Simulation summary

With r2SCAN, we obtain for Ni9Sb2Zr (space group P4/mmm) a bulk modulus of 187 GPa.
Calculations on AuCrS3Sn (space group Cmcm) with r2SCAN yield an energy of formation of -0.59 eV per atom.